Computed values

Q: What does binary-encounter-Bethe (BEB) theory on Hartree-Fock orbitals with an ωB97M-V threshold give for gaseous IrCp(C2Me2) (name: (2-butyne)(cyclopentadienyl)iridium) (remark: not checked against measurements; Hartree-Fock's electronic state may differ from DFT's)?
A: The electron-impact total ionization cross section (TICS) at 50 eV is 25.5 Å², the electron-impact total ionization cross section (TICS) at 70 eV is 26.8 Å², the electron-impact total ionization cross section (TICS) at 100 eV is 26.0 Å², the electron-impact total ionization cross section (TICS) at 200 eV is 20.6 Å², the electron-impact total ionization cross section (TICS) at 500 eV is 12.1 Å² and the electron-impact total ionization cross section (TICS) at 1000 eV is 7.33 Å².

Q: What does binary-encounter-Bethe (BEB) theory on Hartree-Fock orbitals with an ωB97M-V threshold give for gaseous Ni(CO)3(PH3) (name: tricarbonyl(phosphine)nickel) (remark: not checked against measurements; its ionization threshold is unsure; Hartree-Fock's electronic state may differ from DFT's)?
A: The electron-impact total ionization cross section (TICS) at 50 eV is 12.3 Å², the electron-impact total ionization cross section (TICS) at 70 eV is 14.0 Å², the electron-impact total ionization cross section (TICS) at 100 eV is 14.5 Å², the electron-impact total ionization cross section (TICS) at 200 eV is 12.9 Å², the electron-impact total ionization cross section (TICS) at 500 eV is 8.39 Å² and the electron-impact total ionization cross section (TICS) at 1000 eV is 5.33 Å².

Q: What does binary-encounter-Bethe (BEB) theory on Hartree-Fock orbitals with an ωB97M-V threshold give for gaseous ZrFCl (name: chlorofluorozirconium) (remark: not checked against measurements; its ionization threshold is unsure; Hartree-Fock's electronic state may differ from DFT's)?
A: The electron-impact total ionization cross section (TICS) at 50 eV is 8.27 Å², the electron-impact total ionization cross section (TICS) at 70 eV is 8.66 Å², the electron-impact total ionization cross section (TICS) at 100 eV is 8.42 Å², the electron-impact total ionization cross section (TICS) at 200 eV is 6.75 Å², the electron-impact total ionization cross section (TICS) at 500 eV is 4.03 Å² and the electron-impact total ionization cross section (TICS) at 1000 eV is 2.46 Å².

Q: What does binary-encounter-Bethe (BEB) theory on Hartree-Fock orbitals with an ωB97M-V threshold give for gaseous W(OH) (name: hydroxotungsten) (remark: not checked against measurements; Hartree-Fock's electronic state may differ from DFT's; a ground state's spin is unsure)?
A: The electron-impact total ionization cross section (TICS) at 50 eV is 7.21 Å², the electron-impact total ionization cross section (TICS) at 70 eV is 7.35 Å², the electron-impact total ionization cross section (TICS) at 100 eV is 7.04 Å², the electron-impact total ionization cross section (TICS) at 200 eV is 5.57 Å², the electron-impact total ionization cross section (TICS) at 500 eV is 3.30 Å² and the electron-impact total ionization cross section (TICS) at 1000 eV is 2.02 Å².

Task: estimate the binary-encounter-Bethe (BEB) theory on Hartree-Fock orbitals with an ωB97M-V threshold result for gaseous Nb(SH)4 (name: tetrakis(sulfanyl)niobium) (remark: not checked against measurements; Hartree-Fock's electronic state may differ from DFT's).
Answer: electron-impact total ionization cross section (TICS) at 50 eV 19.4 Å², electron-impact total ionization cross section (TICS) at 70 eV 19.7 Å², electron-impact total ionization cross section (TICS) at 100 eV 18.6 Å², electron-impact total ionization cross section (TICS) at 200 eV 14.1 Å², electron-impact total ionization cross section (TICS) at 500 eV 7.95 Å² and electron-impact total ionization cross section (TICS) at 1000 eV 4.75 Å²

Task: estimate the binary-encounter-Bethe (BEB) theory on Hartree-Fock orbitals with an ωB97M-V threshold result for gaseous B(AsH3) (name: (arsine)boron) (remark: not checked against measurements).
Answer: electron-impact total ionization cross section (TICS) at 50 eV 8.07 Å², electron-impact total ionization cross section (TICS) at 70 eV 7.94 Å², electron-impact total ionization cross section (TICS) at 100 eV 7.26 Å², electron-impact total ionization cross section (TICS) at 200 eV 5.27 Å², electron-impact total ionization cross section (TICS) at 500 eV 2.89 Å² and electron-impact total ionization cross section (TICS) at 1000 eV 1.70 Å²

Q: What does binary-encounter-Bethe (BEB) theory on Hartree-Fock orbitals with an ωB97M-V threshold give for gaseous ZrCl2(OMe) (name: dichloro(methoxo)zirconium) (remark: not checked against measurements; Hartree-Fock's electronic state may differ from DFT's)?
A: The electron-impact total ionization cross section (TICS) at 50 eV is 13.6 Å², the electron-impact total ionization cross section (TICS) at 70 eV is 14.4 Å², the electron-impact total ionization cross section (TICS) at 100 eV is 14.1 Å², the electron-impact total ionization cross section (TICS) at 200 eV is 11.2 Å², the electron-impact total ionization cross section (TICS) at 500 eV is 6.59 Å² and the electron-impact total ionization cross section (TICS) at 1000 eV is 4.00 Å².

Task: estimate the binary-encounter-Bethe (BEB) theory on Hartree-Fock orbitals with an ωB97M-V threshold result for gaseous RhCp(C2Me2)(CO) (name: (2-butyne)(carbonyl)(cyclopentadienyl)rhodium) (remark: not checked against measurements; Hartree-Fock's electronic state may differ from DFT's).
Answer: electron-impact total ionization cross section (TICS) at 50 eV 26.2 Å², electron-impact total ionization cross section (TICS) at 70 eV 28.0 Å², electron-impact total ionization cross section (TICS) at 100 eV 27.6 Å², electron-impact total ionization cross section (TICS) at 200 eV 22.3 Å², electron-impact total ionization cross section (TICS) at 500 eV 13.3 Å² and electron-impact total ionization cross section (TICS) at 1000 eV 8.12 Å²

Q: What does binary-encounter-Bethe (BEB) theory on Hartree-Fock orbitals with an ωB97M-V threshold give for gaseous MoCl3(NCMe)2 (name: bis(acetonitrile)trichloromolybdenum) (remark: not checked against measurements; Hartree-Fock's electronic state may differ from DFT's)?
A: The electron-impact total ionization cross section (TICS) at 50 eV is 25.8 Å², the electron-impact total ionization cross section (TICS) at 70 eV is 27.2 Å², the electron-impact total ionization cross section (TICS) at 100 eV is 26.3 Å², the electron-impact total ionization cross section (TICS) at 200 eV is 20.7 Å², the electron-impact total ionization cross section (TICS) at 500 eV is 12.1 Å² and the electron-impact total ionization cross section (TICS) at 1000 eV is 7.33 Å².

Task: estimate the binary-encounter-Bethe (BEB) theory on Hartree-Fock orbitals with an ωB97M-V threshold result for gaseous BMeCl (name: chloro(methyl)boron) (remark: not checked against measurements).
Answer: electron-impact total ionization cross section (TICS) at 50 eV 7.67 Å², electron-impact total ionization cross section (TICS) at 70 eV 8.02 Å², electron-impact total ionization cross section (TICS) at 100 eV 7.70 Å², electron-impact total ionization cross section (TICS) at 200 eV 5.96 Å², electron-impact total ionization cross section (TICS) at 500 eV 3.43 Å² and electron-impact total ionization cross section (TICS) at 1000 eV 2.06 Å²

Task: estimate the binary-encounter-Bethe (BEB) theory on Hartree-Fock orbitals with an ωB97M-V threshold result for gaseous WMe (name: methyltungsten) (remark: not checked against measurements; Hartree-Fock's electronic state may differ from DFT's).
Answer: electron-impact total ionization cross section (TICS) at 50 eV 9.82 Å², electron-impact total ionization cross section (TICS) at 70 eV 9.88 Å², electron-impact total ionization cross section (TICS) at 100 eV 9.29 Å², electron-impact total ionization cross section (TICS) at 200 eV 7.10 Å², electron-impact total ionization cross section (TICS) at 500 eV 4.07 Å² and electron-impact total ionization cross section (TICS) at 1000 eV 2.45 Å²

Q: What does binary-encounter-Bethe (BEB) theory on Hartree-Fock orbitals with an ωB97M-V threshold give for gaseous MnBr(CO) (name: bromo(carbonyl)manganese) (remark: not checked against measurements; Hartree-Fock's electronic state may differ from DFT's)?
A: The electron-impact total ionization cross section (TICS) at 50 eV is 9.23 Å², the electron-impact total ionization cross section (TICS) at 70 eV is 9.71 Å², the electron-impact total ionization cross section (TICS) at 100 eV is 9.49 Å², the electron-impact total ionization cross section (TICS) at 200 eV is 7.73 Å², the electron-impact total ionization cross section (TICS) at 500 eV is 4.71 Å² and the electron-impact total ionization cross section (TICS) at 1000 eV is 2.91 Å².

Task: estimate the binary-encounter-Bethe (BEB) theory on Hartree-Fock orbitals with an ωB97M-V threshold result for gaseous ZnH(NEtMe) (name: (ethylmethylamido)hydridozinc) (remark: not checked against measurements).
Answer: electron-impact total ionization cross section (TICS) at 50 eV 12.8 Å², electron-impact total ionization cross section (TICS) at 70 eV 13.6 Å², electron-impact total ionization cross section (TICS) at 100 eV 13.4 Å², electron-impact total ionization cross section (TICS) at 200 eV 11.0 Å², electron-impact total ionization cross section (TICS) at 500 eV 6.75 Å² and electron-impact total ionization cross section (TICS) at 1000 eV 4.21 Å²

Q: What does binary-encounter-Bethe (BEB) theory on Hartree-Fock orbitals with an ωB97M-V threshold give for gaseous FeCpMe(CO) (name: carbonyl(cyclopentadienyl)(methyl)iron) (remark: not checked against measurements; Hartree-Fock's electronic state may differ from DFT's)?
A: The electron-impact total ionization cross section (TICS) at 50 eV is 17.2 Å², the electron-impact total ionization cross section (TICS) at 70 eV is 18.6 Å², the electron-impact total ionization cross section (TICS) at 100 eV is 18.6 Å², the electron-impact total ionization cross section (TICS) at 200 eV is 15.4 Å², the electron-impact total ionization cross section (TICS) at 500 eV is 9.47 Å² and the electron-impact total ionization cross section (TICS) at 1000 eV is 5.86 Å².

Task: estimate the binary-encounter-Bethe (BEB) theory on Hartree-Fock orbitals with an ωB97M-V threshold result for gaseous Pt(allyl)2 (name: bis(allyl)platinum) (remark: not checked against measurements; Hartree-Fock's electronic state may differ from DFT's).
Answer: electron-impact total ionization cross section (TICS) at 50 eV 19.8 Å², electron-impact total ionization cross section (TICS) at 70 eV 20.9 Å², electron-impact total ionization cross section (TICS) at 100 eV 20.4 Å², electron-impact total ionization cross section (TICS) at 200 eV 16.2 Å², electron-impact total ionization cross section (TICS) at 500 eV 9.59 Å² and electron-impact total ionization cross section (TICS) at 1000 eV 5.83 Å²

Task: estimate the binary-encounter-Bethe (BEB) theory on Hartree-Fock orbitals with an ωB97M-V threshold result for gaseous HfF2(NH2) (name: amidodifluorohafnium) (remark: not checked against measurements; Hartree-Fock's electronic state may differ from DFT's).
Answer: electron-impact total ionization cross section (TICS) at 50 eV 7.28 Å², electron-impact total ionization cross section (TICS) at 70 eV 8.06 Å², electron-impact total ionization cross section (TICS) at 100 eV 8.22 Å², electron-impact total ionization cross section (TICS) at 200 eV 7.06 Å², electron-impact total ionization cross section (TICS) at 500 eV 4.45 Å² and electron-impact total ionization cross section (TICS) at 1000 eV 2.78 Å²

Q: What does binary-encounter-Bethe (BEB) theory on Hartree-Fock orbitals with an ωB97M-V threshold give for gaseous Mn(allyl)2 (name: bis(allyl)manganese) (remark: not checked against measurements; Hartree-Fock's electronic state may differ from DFT's; a ground state's spin is unsure)?
A: The electron-impact total ionization cross section (TICS) at 50 eV is 17.0 Å², the electron-impact total ionization cross section (TICS) at 70 eV is 18.0 Å², the electron-impact total ionization cross section (TICS) at 100 eV is 17.6 Å², the electron-impact total ionization cross section (TICS) at 200 eV is 14.2 Å², the electron-impact total ionization cross section (TICS) at 500 eV is 8.51 Å² and the electron-impact total ionization cross section (TICS) at 1000 eV is 5.21 Å².

Q: What does binary-encounter-Bethe (BEB) theory on Hartree-Fock orbitals with an ωB97M-V threshold give for gaseous AlPhCl (name: chloro(phenyl)aluminium) (remark: not checked against measurements)?
A: The electron-impact total ionization cross section (TICS) at 50 eV is 17.8 Å², the electron-impact total ionization cross section (TICS) at 70 eV is 18.5 Å², the electron-impact total ionization cross section (TICS) at 100 eV is 17.8 Å², the electron-impact total ionization cross section (TICS) at 200 eV is 13.8 Å², the electron-impact total ionization cross section (TICS) at 500 eV is 7.93 Å² and the electron-impact total ionization cross section (TICS) at 1000 eV is 4.78 Å².

Q: What does binary-encounter-Bethe (BEB) theory on Hartree-Fock orbitals with an ωB97M-V threshold give for gaseous P(NMe2) (name: (dimethylamido)phosphorus) (remark: not checked against measurements)?
A: The electron-impact total ionization cross section (TICS) at 50 eV is 11.4 Å², the electron-impact total ionization cross section (TICS) at 70 eV is 11.8 Å², the electron-impact total ionization cross section (TICS) at 100 eV is 11.2 Å², the electron-impact total ionization cross section (TICS) at 200 eV is 8.65 Å², the electron-impact total ionization cross section (TICS) at 500 eV is 4.97 Å² and the electron-impact total ionization cross section (TICS) at 1000 eV is 2.99 Å².

Task: estimate the binary-encounter-Bethe (BEB) theory on Hartree-Fock orbitals with an ωB97M-V threshold result for gaseous YMe2 (name: dimethylyttrium) (remark: not checked against measurements; Hartree-Fock's electronic state may differ from DFT's).
Answer: electron-impact total ionization cross section (TICS) at 50 eV 12.0 Å², electron-impact total ionization cross section (TICS) at 70 eV 12.1 Å², electron-impact total ionization cross section (TICS) at 100 eV 11.3 Å², electron-impact total ionization cross section (TICS) at 200 eV 8.55 Å², electron-impact total ionization cross section (TICS) at 500 eV 4.86 Å² and electron-impact total ionization cross section (TICS) at 1000 eV 2.91 Å²

Task: estimate the binary-encounter-Bethe (BEB) theory on Hartree-Fock orbitals with an ωB97M-V threshold result for gaseous Ni(OMe) (name: methoxonickel) (remark: not checked against measurements; Hartree-Fock's electronic state may differ from DFT's).
Answer: electron-impact total ionization cross section (TICS) at 50 eV 7.06 Å², electron-impact total ionization cross section (TICS) at 70 eV 7.58 Å², electron-impact total ionization cross section (TICS) at 100 eV 7.57 Å², electron-impact total ionization cross section (TICS) at 200 eV 6.43 Å², electron-impact total ionization cross section (TICS) at 500 eV 4.11 Å² and electron-impact total ionization cross section (TICS) at 1000 eV 2.61 Å²

Q: What does binary-encounter-Bethe (BEB) theory on Hartree-Fock orbitals with an ωB97M-V threshold give for gaseous AlMe2(NH3) (name: amminedimethylaluminium) (remark: not checked against measurements)?
A: The electron-impact total ionization cross section (TICS) at 50 eV is 13.1 Å², the electron-impact total ionization cross section (TICS) at 70 eV is 13.3 Å², the electron-impact total ionization cross section (TICS) at 100 eV is 12.5 Å², the electron-impact total ionization cross section (TICS) at 200 eV is 9.51 Å², the electron-impact total ionization cross section (TICS) at 500 eV is 5.40 Å² and the electron-impact total ionization cross section (TICS) at 1000 eV is 3.23 Å².

Task: estimate the binary-encounter-Bethe (BEB) theory on Hartree-Fock orbitals with an ωB97M-V threshold result for gaseous ZrCpH (name: (cyclopentadienyl)hydridozirconium) (remark: not checked against measurements; Hartree-Fock's electronic state may differ from DFT's).
Answer: electron-impact total ionization cross section (TICS) at 50 eV 16.2 Å², electron-impact total ionization cross section (TICS) at 70 eV 16.7 Å², electron-impact total ionization cross section (TICS) at 100 eV 15.9 Å², electron-impact total ionization cross section (TICS) at 200 eV 12.3 Å², electron-impact total ionization cross section (TICS) at 500 eV 7.12 Å² and electron-impact total ionization cross section (TICS) at 1000 eV 4.29 Å²

Task: estimate the binary-encounter-Bethe (BEB) theory on Hartree-Fock orbitals with an ωB97M-V threshold result for gaseous CoEt(CO)3 (name: tricarbonyl(ethyl)cobalt) (remark: not checked against measurements; its ionization threshold is unsure; Hartree-Fock's electronic state may differ from DFT's).
Answer: electron-impact total ionization cross section (TICS) at 50 eV 13.5 Å², electron-impact total ionization cross section (TICS) at 70 eV 15.2 Å², electron-impact total ionization cross section (TICS) at 100 eV 15.7 Å², electron-impact total ionization cross section (TICS) at 200 eV 13.8 Å², electron-impact total ionization cross section (TICS) at 500 eV 8.85 Å² and electron-impact total ionization cross section (TICS) at 1000 eV 5.58 Å²

Task: estimate the binary-encounter-Bethe (BEB) theory on Hartree-Fock orbitals with an ωB97M-V threshold result for gaseous ReMe4 (name: tetramethylrhenium) (remark: not checked against measurements; Hartree-Fock's electronic state may differ from DFT's).
Answer: electron-impact total ionization cross section (TICS) at 50 eV 17.4 Å², electron-impact total ionization cross section (TICS) at 70 eV 18.2 Å², electron-impact total ionization cross section (TICS) at 100 eV 17.6 Å², electron-impact total ionization cross section (TICS) at 200 eV 13.8 Å², electron-impact total ionization cross section (TICS) at 500 eV 8.05 Å² and electron-impact total ionization cross section (TICS) at 1000 eV 4.86 Å²

Q: What does binary-encounter-Bethe (BEB) theory on Hartree-Fock orbitals with an ωB97M-V threshold give for gaseous MoCl4(PMe3)2 (name: tetrachlorobis(trimethylphosphine)molybdenum) (remark: not checked against measurements; its ionization threshold is unsure; Hartree-Fock's electronic state may differ from DFT's)?
A: The electron-impact total ionization cross section (TICS) at 50 eV is 38.9 Å², the electron-impact total ionization cross section (TICS) at 70 eV is 40.9 Å², the electron-impact total ionization cross section (TICS) at 100 eV is 39.4 Å², the electron-impact total ionization cross section (TICS) at 200 eV is 30.7 Å², the electron-impact total ionization cross section (TICS) at 500 eV is 17.7 Å² and the electron-impact total ionization cross section (TICS) at 1000 eV is 10.7 Å².

Task: estimate the binary-encounter-Bethe (BEB) theory on Hartree-Fock orbitals with an ωB97M-V threshold result for gaseous HfOF (name: fluorooxohafnium) (remark: not checked against measurements; Hartree-Fock's electronic state may differ from DFT's).
Answer: electron-impact total ionization cross section (TICS) at 50 eV 6.10 Å², electron-impact total ionization cross section (TICS) at 70 eV 6.59 Å², electron-impact total ionization cross section (TICS) at 100 eV 6.61 Å², electron-impact total ionization cross section (TICS) at 200 eV 5.58 Å², electron-impact total ionization cross section (TICS) at 500 eV 3.48 Å² and electron-impact total ionization cross section (TICS) at 1000 eV 2.16 Å²

Q: What does binary-encounter-Bethe (BEB) theory on Hartree-Fock orbitals with an ωB97M-V threshold give for gaseous ZrBr3 (name: zirconium tribromide) (remark: not checked against measurements; Hartree-Fock's electronic state may differ from DFT's)?
A: The electron-impact total ionization cross section (TICS) at 50 eV is 15.3 Å², the electron-impact total ionization cross section (TICS) at 70 eV is 15.6 Å², the electron-impact total ionization cross section (TICS) at 100 eV is 14.7 Å², the electron-impact total ionization cross section (TICS) at 200 eV is 11.1 Å², the electron-impact total ionization cross section (TICS) at 500 eV is 6.26 Å² and the electron-impact total ionization cross section (TICS) at 1000 eV is 3.74 Å².

Q: What does binary-encounter-Bethe (BEB) theory on Hartree-Fock orbitals with an ωB97M-V threshold give for gaseous GaH2(PH3) (name: dihydrido(phosphine)gallium) (remark: not checked against measurements)?
A: The electron-impact total ionization cross section (TICS) at 50 eV is 8.90 Å², the electron-impact total ionization cross section (TICS) at 70 eV is 8.97 Å², the electron-impact total ionization cross section (TICS) at 100 eV is 8.40 Å², the electron-impact total ionization cross section (TICS) at 200 eV is 6.42 Å², the electron-impact total ionization cross section (TICS) at 500 eV is 3.79 Å² and the electron-impact total ionization cross section (TICS) at 1000 eV is 2.35 Å².

Q: What does binary-encounter-Bethe (BEB) theory on Hartree-Fock orbitals with an ωB97M-V threshold give for gaseous Rh(OMe) (name: methoxorhodium) (remark: not checked against measurements; Hartree-Fock's electronic state may differ from DFT's)?
A: The electron-impact total ionization cross section (TICS) at 50 eV is 9.99 Å², the electron-impact total ionization cross section (TICS) at 70 eV is 10.7 Å², the electron-impact total ionization cross section (TICS) at 100 eV is 10.6 Å², the electron-impact total ionization cross section (TICS) at 200 eV is 8.76 Å², the electron-impact total ionization cross section (TICS) at 500 eV is 5.35 Å² and the electron-impact total ionization cross section (TICS) at 1000 eV is 3.29 Å².

Task: estimate the binary-encounter-Bethe (BEB) theory on Hartree-Fock orbitals with an ωB97M-V threshold result for gaseous YO (name: yttrium monoxide) (remark: not checked against measurements; Hartree-Fock's electronic state may differ from DFT's).
Answer: electron-impact total ionization cross section (TICS) at 50 eV 7.07 Å², electron-impact total ionization cross section (TICS) at 70 eV 7.08 Å², electron-impact total ionization cross section (TICS) at 100 eV 6.70 Å², electron-impact total ionization cross section (TICS) at 200 eV 5.22 Å², electron-impact total ionization cross section (TICS) at 500 eV 3.06 Å² and electron-impact total ionization cross section (TICS) at 1000 eV 1.86 Å²

Task: estimate the binary-encounter-Bethe (BEB) theory on Hartree-Fock orbitals with an ωB97M-V threshold result for gaseous AlMe(NiPr2) (name: (diisopropylamido)(methyl)aluminium) (remark: not checked against measurements).
Answer: electron-impact total ionization cross section (TICS) at 50 eV 23.1 Å², electron-impact total ionization cross section (TICS) at 70 eV 24.2 Å², electron-impact total ionization cross section (TICS) at 100 eV 23.4 Å², electron-impact total ionization cross section (TICS) at 200 eV 18.3 Å², electron-impact total ionization cross section (TICS) at 500 eV 10.6 Å² and electron-impact total ionization cross section (TICS) at 1000 eV 6.41 Å²